We ran r²SCAN+rVV10 on polar orthorhombic (Pca21) HfO2 ((111) film at 0% biaxial strain) and found that its mean net Bader charge of Hf is 2.73 e and its mean net Bader charge of O is -1.37 e.